Computed values

Formula; Symmetry; System; Functional; Result
AlKTe2; I4/mcm, No. 140; -; HSE06, on the structure from r2SCAN+rVV10; high-frequency dielectric constant (HSE06) 5.70
ZrSc2Te4; C2/m, No. 12; -; PBEsol; resistivity of a square wire of width 8 nm at room temperature 104.6 uOhm cm
YTlTe2; R-3m, No. 166; -; r2SCAN's bands fitted to HSE06's (with spin-orbit coupling); HSE06+SOC band gap of the bands used 0.88 eV
GaAgSeS; Cc, No. 9; -; r2SCAN+rVV10; κ_L along the highest-κ direction at room temperature (r2SCAN, BTE) 0.69 W/mK
NbHfB4; Immm, No. 71; -; Eliashberg theory (on r2SCAN's linear response, with PBEsol's spin-orbit correction); "λ⟨ω²⟩ (r2SCAN, with any SOC correction) 1025 meV²; logarithmic moment ω_log of the Eliashberg spectral function at the r2SCAN level, after any spin-orbit correction 36.2 meV"
NbTe3; Cmcm; -; r2SCAN; "root mean square Fermi velocity 4.74 10⁵ m/s; average in-plane plasma frequency (r2SCAN) 3.65 eV"
Cs12Rb3Au4; Im-3m; -; r2SCAN; bulk modulus B 4 GPa
Ti3CO2; Fddd, No. 70; -; r2SCAN; "crystal density 5.23 g cm⁻³; decomposition energy (negative if stable) 51 meV atom⁻¹; cohesive energy (E_coh) 6.75 eV per atom; N(E_F) 0.40 per eV per atom"
(331) full-Heusler InNi2Sc surface; -; no spin; r2SCAN; electron work function 3.70 eV
(001) ScBiS3 surface; P21/m, No. 11; -; r2SCAN+D4; surface energy per unit area 0.12 J/m²
CuSbS3; P21/c, No. 14; -; r2SCAN+rVV10; computed Kane energy parameter of the lowest vertical band-to-band transition 0.31 eV
GaV8C4; C2/m, No. 12; -; r2SCAN; electrical resistivity due to phonon scattering at room temperature in the direction of highest conductivity, calculated with r²SCAN 67.43 uOhm cm
Sc5NbRu6; Immm; -; r2SCAN; "current spin polarization (I_maj − I_min)/(I_maj + I_min) 0.00 %; lowest Drude plasma frequency in any crystal direction 5.40 eV; largest principal plasma frequency 6.26 eV; ρ × λ 9.7 10⁻¹⁶ Ω m²; best-axis ρλ product 8.6 10⁻¹⁶ Ω m²; resistivity–mean free path product along the least favorable axis 10.7 10⁻¹⁶ Ω m²"
V2B; I4/m; (130) surface; r2SCAN; electron work function 4.08 eV
Au2PtLu; Pmmn, No. 59; -; r2SCAN, with independent particles; "Im(ñ) of the film at 365 nm 2.54; index of refraction of the film at 365 nm 2.46"
(111) Fe5Ge2B surface; I4/mcm, No. 140; -; r2SCAN; surface energy per unit area 1.39 J/m²